Computed values

We ran r2SCAN+SOC on a neutral Cu-on-Ag antisite in AgCu2 (Fd-3m) (48-atom cell) and found that its electronic density of states near the Fermi level (within about 0.4 eV) is 0.281 states/eV per atom.
When the (11-20) facet of Ca1 P2 Zr1 (R3m) (9.4 Å thin film) is calculated with SOGGA, the vacuum work function is 3.9 eV.
When φ-AgIn2 (I4/mcm) is calculated with r2SCAN (remark: doubtful), the electronic density of states near the Fermi level (within about 0.4 eV) is 0.341 states/eV per atom.
When the (11-20) facet of La2 Pd1 Pt3 Sn2 (P3m1) (4.6 Å thin film) is calculated with HSE06 (remark: doubtful: it includes the strain energy of another functional's geometry), the surface energy γ is 1.0 J m-2.